Calculated properties

Calculations on a single Cu atom adsorbed on the Ni(111) surface at a biaxial tensile strain of 1.5% with transition-state theory on r2SCAN+rVV10 with RPBE's prefactor (remark: not checked against measurements) yield a hop frequency per pathway in the easiest direction at 25 °C of 4.7e+10 s⁻¹. Calculations on Sc on Ca's site next to a vacancy of Ca in CaF2 (Fm-3m) (in the lowest form on its migration path) with HSE06 (remark: not checked against measurements) yield a relaxation volume in charge state -1 with the Fermi level at the valence band maximum of 2.4 Å^3 and a relaxation volume in charge state -1 with the Fermi level at the conduction band minimum of -9.8 Å^3. With RPBE//rev-vdW-DF2, we obtain for TaBr5* dissociation into TaBr4* and Br* on Al-terminated Al3Ta(110) with 17.2 preadsorbed H atoms per nm² (simulation cell of 1.4 nm² in the surface plane) (remark: the surface itself rearranges; the layer rearranges into a higher form than its reference, and a lower one may exist; it may split as it lands; the saddle has no imaginary mode on a rigid slab; the search may have missed a lower arrangement of the layer; may include a further rebuilding of the surface; the saddle is mainly another motion than the bond's breaking; the reactant is unbound in this method, so this means little) a barrier height from the adsorbed reactant to the transition state of 0.05 eV. Calculations on an ordered monolayer of the carboxylic acid C13H26O2 (R-COOH → RCOO* + ½ H2, R = dodecyl) on adsorbate-free Ti(0001) surface (4.49 molecules per square nanometre, with 1 in the computational cell) with rev-vdW-DF2 (remark: r2SCAN+rVV10's magnetism here may be an artefact; a carboxylate has bent over, and binds through its carbon too; without spin, though the layer may be magnetic) yield a number of gauche dihedrals in the tail chains of 0 per cell, an average number of bonds anchoring the adsorbate to the surface of 9 per molecule, a mean bond length between adsorbate O and surface Ti of 2.12 Å and a mean bond length between adsorbate C and surface Ti of 2.38 Å. Calculations on acetylacetone (enol) adsorbed on fluorinated hexagonal La2O3(0001), with 15.0 F per nm² (adsorbed without dissociation, 0.83/nm²) with r2SCAN+rVV10 in VASP (remark: not checked against measurements; one of several forms of this termination; the surface is metastable, as it has a lower form) yield an adsorption energy, negative when adsorption is favourable of -1.25 eV. Calculations on a Ga atom (with a share of the trapped electrons; neighbours O at 1.84, 1.90 and 2.18 Å; H at 1.84 Å; nearest metal Ga at 2.38 Å; 1.49 Å from the defect) at an O vacancy holding one H (charge -1; as H on metal; the missing O was bonded to 2 Ga and 1 Zn; nearest metals Ga at 1.5 Å, Ga at 1.7 Å, Zn at 2.3 Å, Ga at 3.2 Å and Ga at 3.3 Å) in amorphous In-Ga-Zn oxide (In:Ga:Zn = 1:3:2) with r²SCAN (remark: a learned potential made the glass; metals trap two of the electrons, and in HSE06 such forms are almost never as stable as charge +1) yield a s-electron gain inside the atomic sphere vs. the same atom with no defect of 0.06. With ωB97M-V/SMD//B3LYP-D4, we obtain for the aqueous-phase H2O2 oxidation of the Si(OH)3-SiH(SiH3)2 cluster model of Si at its Si-Si bond (reactants plus 3 explicit H2O, etchant conc. 1 M, multistep oxidative route) (remark: this method missed its lab check) a product complex (PC) electronic energy relative to infinitely separated reactants of -579.9 kJ mol⁻¹. Calculations on an ordered monolayer of the thiol C12H26S (R-SH → RS* + ½ H2, R = dodecyl) on bare θ-TaN(0001), ending in Ta (4.48 molecules per nm², 1 per cell) with r2SCAN+rVV10 on rev-vdW-DF2 geometries (remark: this kind of calculation missed its lab check; such changes were mostly too negative) yield a ΔWF upon coating of -2.09 eV. Calculations on C on O's site next to Nb on Hf's site in monoclinic HfO2 (P21/c) (charge +3, on the O site with 3 Hf at 2.04 to 2.14 Å, atom: O with 1 C at 1.50 Å, 1 Nb at 2.12 Å and 2 Hf at 2.33 to 2.51 Å, 1.5 Å from the defect) with HSE06 ΔSCF on r2SCAN geometries (remark: such values missed their lab check) yield an O 1s binding energy shift with respect to the corresponding site in the pristine bulk of 2.39 eV and an O 1s core-level binding energy shift relative to the average over O sites in the perfect crystal of 2.13 eV. With RPBE//rev-vdW-DF2, we obtain for the decomposition of surface-bound HCO to surface-bound CO and hydrogen adatom on Rh(100) a barrier height from the adsorbed reactant to the transition state of 0.50 eV. With r²SCAN, we obtain for an O atom (bonded to 4 In; 2.56 Å from the defect) at an O vacancy holding one H (charge +1; as H on metal; the missing O was bonded to 4 In; nearest metals In at 1.9 Å, In at 2.1 Å, In at 2.4 Å, In at 2.6 Å and In at 3.3 Å) in amorphous In-Zn oxide (In:Zn = 2:1) (remark: not checked against measurements; a learned potential made the glass; without the cell's charged background, about 0.2 eV higher per unit of positive charge; with the core hole its sign may differ) an O 1s binding energy shift without final-state effects, relative to the O average in the defect-free film of -0.13 eV and a change in the atom's initial-state O 1s binding energy on introducing the defect of 0.35 eV. Calculations on the point defect Al_i in cubic CaAl2 (No. 227) with PBEsol + transition-state theory with r2SCAN vibrations (remark: the same calculation in r2SCAN missed its lab check on diffusion in compounds; the barrier is too low for transition-state theory) yield a log₁₀ of the defect's own diffusivity (cm²/s, not multiplied by defect concentration) at 300 °C of -5.4. With harmonic transition-state theory on RPBE//rev-vdW-DF2, we obtain for H loss from adsorbed SiH2Cl2 to give SiHCl2* and H* on the Ni/Si termination of NiSi(111) after preadsorption of 1.7 CH2CHCH2/nm² (simulation cell of 1.16 nm² in the surface plane) (remark: the saddle is mainly another motion than the bond's breaking; the reactant is unbound in this method, so this means little) a log10(kf/s⁻¹) at 200 °C of 8.2, a log10(kf/s⁻¹) at 300 °C of 8.8 and a log10(kf/s⁻¹) at 400 °C of 9.2. With transition-state theory on RPBE//r2SCAN+rVV10, we obtain for the reaction GeH4(g) → GeH3* + H* (dissociative adsorption; GeH3 goes to the Ga atom and H to the As atom) at two bonded surface atoms (bare Ga and bare As) on clean GaAs(110) (1.35 nm² cell) (remark: r2SCAN+rVV10 missed its lab check on barriers) a decadic logarithm of the rate per available site in 1/s, from the gas phase over the barrier, at 1 Torr and 400 °C of -6.5, a decadic logarithm of the rate per available site in 1/s, from the gas phase over the barrier, at 1 Torr and 550 °C of -4.6 and a decadic logarithm of the rate per available site in 1/s, from the gas phase over the barrier, at 1 Torr and 700 °C of -3.2. With PBE0-D3(BJ)/SMD//B3LYP-D4 with 12 explicit outer waters, we obtain for [Ni(C2H3N3)2(H2O)4]²⁺(aq) ⇌ [Ni(C2H2N3)(C2H3N3)(H2O)4]⁺(aq) + H⁺(aq) (ligand, in any protonation state: 1,2,4-triazole) (remark: the same calculation in ωB97M-V/SMD missed its lab check; the method's mean absolute error on like measurements is 2.2 log units) a pK_a at 25 °C of 6.3. With HISS, we obtain for an O vacancy near the interface of nitrided SiO2 on Si0.75Ge0.25(110) strained to Si (within a-SiO2, 3.4 Å beyond interface 1, first shell of 2 Si) (remark: one site in one model; one charge is only metastable; the same calculation in HSE06 missed its lab check) an E(+2/+1) − EV, with EV of Si0.75Ge0.25 of -0.06 eV, an E(+2/0) − EV, with EV of Si0.75Ge0.25 of -0.81 eV and an E(+1/0) − EV, with EV of Si0.75Ge0.25 of -1.56 eV. With r2SCAN ΔSCF, we obtain for a Ga atom (with a share of the trapped electrons; neighbours O at 1.83 and 1.90 Å; H at 1.65 Å; nearest metal In at 2.86 Å; 1.37 Å from the defect) at an O vacancy with one H 2.3 Å away (charge -1; as H on metal; the missing O was bonded to 2 In and 1 Ga; the metals nearest to the vacant site are Ga at 1.4 Å, In at 1.8 Å, In at 2.2 Å, Ga at 3.3 Å and Zn at 3.5 Å) in amorphous InGaZnO4 cooled from the melt at 3 K/ps (remark: not checked against measurements; a learned potential made the glass; metals trap two of the electrons, and in HSE06 such forms are almost never as stable as charge +1; without the cell's charged background, about 0.2 eV higher per unit of positive charge) a Ga 2p core-level binding energy shift relative to the Ga average in the defect-free film of -0.39 eV. With DD-PBE0 on HSE06 geometries, we obtain for the Y_Hf–F_O pair in zircon-type HfSiO4 (charge -1, spin 1/2, about Cs symmetry, nucleus: Si with 4 O at 1.64 to 1.68 Å, 2.89 Å from the atom with the most spin) (remark: this charge is never the stable one) a net unpaired spin inside the atomic Voronoi polyhedron of 0.116 electrons. Calculations on the gas-phase protolysis Al(CH3)3 + HBr → Al(CH3)2Br + CH4 with transition-state theory with Eckart tunneling on r2SCAN-D4//ωB97X-D3(BJ) (remark: the same calculation in ωB97M-V missed its lab check on rates; overstated, as the saddle lies below the reactants) yield a log10 rate constant (cm3 molecule-1 s-1, 100 °C, high-P limit) of -10.7, a log10 rate constant (cm3 molecule-1 s-1, 200 °C, high-P limit) of -11.1, a log10 rate constant (cm3 molecule-1 s-1, 300 °C, high-P limit) of -11.4 and a log10 rate constant (cm3 molecule-1 s-1, 400 °C, high-P limit) of -11.5. Calculations on a surface S atom (bonded to H and 3 Zn; donating an H bond to Br; 0.2 Å below the adsorbate-free surface's top heavy atom) beside reacted HBr (split into Br (on Zn) and H (on S)) on bare zinc-blende ZnS(110) (surface coverage 0.82 nm⁻²) with r2SCAN+rVV10 (remark: other products may be lower) yield a S–H bond length of 1.45 Å, a minimum S–Zn bond length of 2.31 Å, a S-Zn bond length (max) of 2.41 Å and a H···Br distance of the donated hydrogen bond of 2.00 Å. With transition-state theory on r2SCAN+rVV10, we obtain for the reaction Si(SiH3)4(g) → Si(SiH3)3* + SiH3* (dissociative adsorption) at the two atoms of one dimer (bare Si and bare Si) on Si(001) 2x1 (rest of the surface covered with H) (periodic cell with a 2.36 nm² cross section) (remark: this method missed its lab check on barriers) a log10(kf/s⁻¹) at 400 °C starting from the adsorbed pre-reaction complex of 9.1, a log10(kf/s⁻¹) at 600 °C starting from the adsorbed pre-reaction complex of 9.8, a log10(kf/s⁻¹) at 800 °C starting from the adsorbed pre-reaction complex of 10.3 and a log10(kf/s⁻¹) at 1000 °C starting from the adsorbed pre-reaction complex of 10.6. Calculations on the reaction H2O* → OH* + H* on Si-terminated NiSi2(111) precovered with 15.6 Si per nm² (1.15 nm² cell) with r2SCAN+rVV10//rev-vdW-DF2 (remark: the same calculation in rev-vdW-DF2 missed its lab check on clean surfaces' barriers; the surface itself rearranges) yield a barrier height from the adsorbed reactant to the transition state of 0.39 eV and an ETS − E(gas-phase reactant) of 0.19 eV. With HSE06 on r2SCAN geometries, we obtain for an O atom (bonded to 1 Ga and 3 Zn at 1.83 to 2.39 Å) in a-In–Ga–Zn–O with cation ratio In:Ga:Zn = 1:1:4 (no defects, quench #5) (remark: such values missed their lab check; a learned potential made the glass; the sign means little, as η is near 1) an electric quadrupole coupling constant C_Q of the O-17 nucleus of -3.73 MHz. Calculations on the reaction O-H* + O-Sn(OH)3* → (O)2Sn(OH)2* + H2O (condensation; following O-H* + SnCl4 → O-SnCl3* + HCl and then O-SnCl3* + H2O → O-SnCl2(OH)* + HCl and then O-SnCl2(OH)* + H2O → O-SnCl(OH)2* + HCl and then O-SnCl(OH)2* + H2O → O-Sn(OH)3* + HCl; the grafted Sn is bonded to one O and one OH of the surface) on hydroxylated rutile SnO2(110) with 4.7 terminal OH and 4.7 bridging OH per nm² (1.29 nm² slab cell) with HSE06-D3(BJ)//r2SCAN+rVV10 (remark: not checked against measurements; sensitive to the slab's thickness) yield a ΔE_rxn (separated products) of 1.26 eV, a reaction energy to separated products at the most favorable site found of 1.00 eV, a ΔE(ads. products), pre-desorption reaction energy of 0.12 eV and an energy of desorption of the gaseous product of 1.15 eV.